Computed values

crystal & space group & functional & result \\
\hline
HfTaSe2Te2 & P2/m & HSE06+D3(BJ) & lowest optical-branch frequency at the BZ center (negative for an imaginary mode) 85.88 1/cm \\
TiRhGa & P6$_3$/mmc & DFT-PBEsol & lowest optical-branch frequency at the BZ center (negative for an imaginary mode) 59.32 1/cm; phonon-limited basal-plane resistivity at room temperature 27.16 μΩ cm; c-axis electron-phonon resistivity at room temperature 17.84 μΩ cm; electron-phonon coupling strength λ 0.465; conduction-electron mean free path at room temperature 4.716 nm \\
InB$_3$N$_4$ & P-43m & DFT-PBEsol & lowest optical-branch frequency at the BZ center (negative for an imaginary mode) 271.3 1/cm; mean high-frequency relative permittivity 5.660; long-wavelength index of refraction (isotropic average) 2.379; Δn (n$_e$ − n$_o$) 0.000 \\
V2Co3 & I4/mmm & DFT-r2SCAN & lowest optical-branch frequency at the BZ center (negative for an imaginary mode) 107.6 1/cm \\